Simulation summary

The band of the symmetric N-C stretch of CH3 bonded to N (mixed with the rock of CH3 bonded to N; 2 modes per cell) at the reacting site after the step Si-H* + HfCp(NMe2)3 → Si-Hf(C5H5)(NMe2)2* + HNMe2 on H-terminated Si(100)-(2×1) (one H per dimer atom) (simulation cell of 1.2 nm²) was studied in rev-vdW-DF2 (remark: not checked against measurements; the product may have lower forms), where its out-of-plane IR intensity per cell equals 5.1 km/mol.
The band of the skeletal bend at Hf bonded to three N and two O (mixed with the skeletal bend at N bonded to two C and Hf; torsion of CH3 bonded to N; one mode per cell) at the reacting site after the step O-H* + Hf(NEtMe)4 → O-Hf(NEtMe)3* + HNEtMe on α-cristobalite SiO2(101) slab bearing 4.9 single silanols (≡Si-OH) per square nanometer of surface (simulation cell of 1.6 nm²) was studied in r2SCAN+rVV10 (remark: not checked against measurements; the product may have lower forms; less sure, as it couples to atoms that were held), where its out-of-plane IR intensity per cell equals 3.6 km/mol.
The band of the symmetric N-H stretch of weakly hydrogen-bonded NH2 bonded to Si (3 modes per cell) at the reacting site before the step N-H* + Hf(OMe)4 → N-Hf(OMe)3* + MeOH on β-Si3N4(0001) covered with NH2 (6.0 nm⁻²) and NH (6.0 nm⁻²) (simulation cell of 1.5 nm²) was studied in r2SCAN+rVV10 (remark: not checked against measurements), where its out-of-plane IR intensity per cell equals 0.0 km/mol.